Task: estimate the DFT-HSE06 result for a substitutional Ir impurity (Ir_{Si}) in Si-I (charge 0, spin 1/2, about C3v symmetry, nucleus: Si with 4 Si at 2.36 Å, 7.79 Å from the atom with the most spin, mean of 3 alike) (remark: rough, as it's sensitive to the k-mesh; the isotropic part lacks core polarization).
Answer: isotropic ²⁹Si hyperfine coupling a -3.52 MHz and axial ²⁹Si hyperfine coupling b (A∥ = a + 2b) -0.98 MHz